DFT results

## atomic Cl surface species on the Al-terminated (100) face of NiAl
detailed balance with unit sticking on RPBE//rev-vdW-DF2 results
remark: the same calculation in rev-vdW-DF2 missed its lab check on binding energies
lg(k_des/s⁻¹) at T = 200 °C: -26.7
lg(k_des/s⁻¹) at T = 300 °C: -19.6
lg(k_des/s⁻¹) at T = 400 °C: -14.6

## AlClI2 adsorbed on the (10-11) facet of Ni2Al3 with Al as the terminating layer
detailed balance with unit sticking on rev-vdW-DF2 results
remark: this method missed its lab check on binding energies
lg(k_des/s⁻¹) at T = 200 °C: -12.4
lg(k_des/s⁻¹) at T = 300 °C: -7.3
lg(k_des/s⁻¹) at T = 400 °C: -3.8